- Ag4TeO4S in P213: CAM-B3LYP calculated largest eigenvalue gap in the neighborhood of the Fermi level 4.705 eV, calculated energy gap between occupied and unoccupied states 4.705 eV